{"compound": "ZrBe2F8", "space_group": "I-4m2", "method": "r2SCAN meta-GGA", "ρ_calc [g cm⁻³]": 3.52, "cohesive energy [eV atom⁻¹]": 5.55}